DFT results

At the rev-vdW-DF2 level, the band of the rock of CH3 bonded to Si (the highest in wavenumber of 3 such; 3 modes per cell) at the reacting site after the step SiMe3(NMe2) → SiMe3* + NMe2* on clean (0001) face of α-phase Al$_2$O$_3$ (supercell cross-section 1.4 nm²) (remark: not checked against measurements; the product may have lower forms) shows an absolute IR intensity A per cell (E-field perpendicular to the surface) of 43 km/mol. According to rev-vdW-DF2, the band of the twist of CH2 bonded to C and N (mixed with the wag of CH2 bonded to C and N; the higher in wavenumber of 2 such; 2 modes per cell) at the reacting site after the step O-H* + Hf(NEtMe)4 → O-Hf(NEtMe)3* + HNEtMe on hydroxylated α-cristobalite SiO$_2$(101) (single silanols, 4.9 OH/nm²) (supercell cross-section 1.6 nm²) (remark: not checked against measurements; the product may have lower forms) has an absolute IR intensity A per cell (E-field perpendicular to the surface) of 8.8 km/mol. According to r2SCAN+rVV10, the band of the antisymmetric Si-N stretch of NH bonded to two Si (mixed with the bend of SiH bonded to three N; bend of NH bonded to two Si; 9 modes per cell) on β-Si3N4(0001) with 6.0 Si-H and 6.0 NH per nm² (1.5 nm² cell) (remark: not checked against measurements) has an absolute IR intensity A per cell (E-field perpendicular to the surface) of 4.0 km/mol. At the r2SCAN+rVV10 level, the band of the C-H stretch of CH3 bonded to N (the 3rd highest in wavenumber of 3 such; one mode per cell) at the reacting site after the step SiMe3(NMe2) → SiMe3* + NMe2* on adsorbate-free (-111) face of monoclinic-phase HfO$_2$ (supercell cross-section 1.3 nm²) (remark: not checked against measurements; the product may have lower forms) shows an absolute IR intensity A per cell (E-field perpendicular to the surface) of 9.6 km/mol. According to DFT-PBEsol, the band of the Si-H stretch of SiH bonded to Cl and two Si (one mode per cell) at the reacting site before the step Cl* + H* → HCl(g) (with one atom from each of two neighbouring top atoms that aren't dimerised (SiH-Cl and SiH-H); each site atom also has an outer H) on (001) face of silicon (2×1 structure, rest of the surface covered with H) (supercell cross-section 2.4 nm²) (remark: not checked against measurements) has an absolute IR intensity A per cell (E-field perpendicular to the surface) of 0.1 km/mol. At the rev-vdW-DF2 level, the band of the bend of NH bonded to three Al (the 2nd highest in wavenumber of 3 such; one mode per cell) at the reacting site after the step N-H* + HfCl4 → N-HfCl3* + HCl on saturated AlN(10-10) with one Al–NH$_2$ bond per topmost Al and one N–H bond per topmost N (supercell cross-section 0.9 nm²) (remark: not checked against measurements; the product may have lower forms) shows an absolute IR intensity A per cell (E-field perpendicular to the surface) of 6.3 km/mol. At the DFT-PBEsol level, the band of the rock of NH2 bonded to Ga (mixed with the wag of NH2 bonded to Ga; the 3rd highest in wavenumber of 3 such; 2 modes per cell) on GaN(0001) with Ga on-top site coverages θ(NH$_2$) = 0.75 and θ(NH$_3$) = 0.25 (supercell cross-section 1.0 nm²) (remark: not checked against measurements; the slab has an unscreened polarization field) shows an absolute IR intensity A per cell (E-field perpendicular to the surface) of 0.0 km/mol. According to rev-vdW-DF2, the band of the Ge-H stretch of GeH bonded to three Si (mixed with the Ge-H stretch of GeH bonded to Ge and two Si; one mode per cell) on H-terminated Si$_{0.5}$Ge$_{0.5}$(100)-(2×1) (one H per dimer atom) (supercell cross-section 1.2 nm²) (remark: not checked against measurements; one random arrangement of the alloy) has an absolute IR intensity A per cell (E-field perpendicular to the surface) of 53 km/mol. At the DFT-PBEsol level, the band of the torsion of OH bonded to Ga (mixed with the bend of OH bonded to two Zn; 2 modes per cell) on a-InGaZnO$_4$ terminated by OH at an areal density of 6.9 nm⁻² (supercell cross-section 1.2 nm²) (remark: not checked against measurements; one small patch, and a learned potential made the glass; rough, from few k-points) shows an in-plane IR intensity per cell (x + y) of 160 km/mol. At the r2SCAN+rVV10 level, the band of the up-and-down vibration of H bonded to three Mo (mixed with the in-plane vibration of H bonded to three Mo; one mode per cell) at the reacting site before the step Br* + H* → HBr (earlier: HBr dissociates at a bond to H) on bare Mo(110) (1.1 nm² cell) (remark: not checked against measurements) shows an absolute IR intensity A per cell (E-field perpendicular to the surface) of 0.2 km/mol. According to DFT-PBEsol, the band of the up-and-down vibration of H bonded to three Ru (one mode per cell) at the reacting site after the step NH3 → NH2* + H* (NH3 dissociates at a bond to H) on bare Ru(0001) (1.0 nm² cell) (remark: not checked against measurements; the product may have lower forms) has an absolute IR intensity A per cell (E-field perpendicular to the surface) of 0.1 km/mol. At the DFT-PBEsol level, the band of the symmetric Ge-H stretch of GeH3 bonded to Si (one mode per cell) at the reacting site after the step GeH4(g) → GeH3* + H* (at the two atoms of one dimer (bare Si and bare Si)) on clean Si0.25Ge0.75(001)-2×1 (supercell cross-section 2.5 nm²) (remark: not checked against measurements; the product may have lower forms) shows an absolute IR intensity A per cell (E-field perpendicular to the surface) of 24 km/mol. According to rev-vdW-DF2, the band of the As-H stretch of AsH bonded to Al and C (one mode per cell) at the reacting site after the step AsH2C(CH3)3(g) → AsHC(CH3)3* + H* (at two bonded surface atoms (bare Al and bare As)) on clean AlAs(110) (supercell cross-section 1.4 nm²) (remark: not checked against measurements; the product may have lower forms) has an absolute IR intensity A per cell (E-field perpendicular to the surface) of 2.5 km/mol. At the DFT-PBEsol level, the band of the torsion of SH bonded to Zn (mixed with the bend of SH bonded to three Zn; the higher in wavenumber of 2 such; one mode per cell) on zinc-blende ZnS(110), with one H2S for each top Zn, a third of them split into SH and H (1.2 nm² cell) (remark: not checked against measurements; rough, from few k-points) shows an in-plane IR intensity per cell (x + y) of 120 km/mol. At the DFT-PBEsol level, the band of the antisymmetric Zn-F stretch of F bonded to two Zn (mixed with the skeletal bend at Zn bonded to two F and two O; skeletal bend at Zn bonded to four F and O; the higher in wavenumber of 2 such; 8 modes per cell) on fluorinated wurtzite ZnO(10-10), with 11.9 F per nm² (supercell cross-section 1.3 nm²) (remark: not checked against measurements; rough, from few k-points) shows an in-plane IR intensity per cell (x + y) of 1800 km/mol. According to DFT-PBEsol, the band of the Si-Si stretch of SiH3 bonded to Si (mixed with the motion of the slab's own bonds; one mode per cell) at the reacting site after the step SiH4(g) → SiH3* + H* (at the two atoms of one dimer (bare Si and bare Si)) on clean Si0.75Ge0.25(001)-2×1 (2.4 nm² cell) (remark: not checked against measurements; the product may have lower forms) has an absolute IR intensity A per cell (E-field perpendicular to the surface) of 0.2 km/mol.